With SevenNet-0 (machine-learned potential), we obtain for perovskite strontium ferrate(IV) ((110)-plane biaxial strain: +1.5%) an average volume per atom of 12.2 Å3/atom.
Calculations on ScMoCr₄ (F4̄3m) with hybrid DFT (HSE06) yield an average volume per atom of 13.4 Å3/atom.
Calculations on Hf₂Ir₂BiSb (P4̄m2) with r2SCAN-L yield a ΔE_mix vs. F4̄3m HfIrSb and F4̄3m HfIrBi of 4.042 meV per atom.
With r2SCAN+D3(BJ), we obtain for Sc₂AsPSe₈ (C2) an enthalpy of formation of -0.74 eV/atom.
Calculations on Zn₃Cd₂In₂S₈ (F222) ((001) in-plane biaxial strain of -3.6%, no out-of-plane cell relaxation) with hybrid DFT (HSE06) yield a computed E_g (direct) of 2.513 eV, a strain energy of 23.60 meV per atom and a mean biaxial stress (tension positive) of -4.848 GPa.
Calculations on Nb₃Ru₄Ir (I4/mmm) with WC yield a D(E) averaged from about 0.2 eV below to about 0.2 eV above E_F of 1.055 states/eV per atom.
Calculations on omega-phase titanium (+2.4% [11̄00] uniaxial strain, lateral dimensions fixed) with DFT (r2SCAN) yield a mean nearest-neighbour distance of 2.710 Å, a minimum first-shell distance around Ti of 2.653 Å and a longest Ti–neighbour distance in the first coordination sphere of 3.047 Å.
Calculations on InAlPSb (R3m) with PBEsol0 yield a computed electronic band gap of 0.81 eV.
Calculations on V₆IrAu (Pm3̄) with r2SCAN+rVV10 yield an average volume per atom of 13.7 Å3/atom.
Calculations on Zr₂O (Pnnm) with DFT (r2SCAN) yield a resistivity ρ at 300 K of 34.8 μΩ·cm.
Calculations on MgAg5 (P-62m) with EAM (force field) yield an average volume per atom of 17.9 Å3/atom.
With DFT-PBEsol, we obtain for ScMnPb (P6₃/mmc) a bulk modulus B_0 of 83 GPa.
Calculations on Ag₂Bi₂SeSF₄ (Amm2) with r2SCAN+D3(BJ) yield a computed electronic band gap of 2.38 eV.
Calculations on Hf₄CoMg (P4/mmm) with DFT (r2SCAN) yield a D(E) averaged from about 0.4 eV below to about 0.4 eV above E_F of 0.608 states/eV per atom, a spin polarization ratio near the Fermi energy of -2.53 %, a frequency of the highest optical mode at Γ in the computed cell of 249.2 cm-1 and a largest local magnetic moment (spin contribution) of 1.380 μ_B.
Calculations on ScAgCuIn (F4̄3m) ((001)-plane biaxial strain: -1%) with DFT (r2SCAN) (remark: without LO-TO splitting) yield a highest phonon wavenumber at q = 0 (without LO–TO splitting) of 217 cm-1.
Calculations on Na₂TlInBr₄ (P2/m) (uniaxial strain ε = -1.5% along [100]) with DFT-PBEsol yield a lowest zone-centre optic mode frequency (negative when imaginary) of 26.88 cm-1.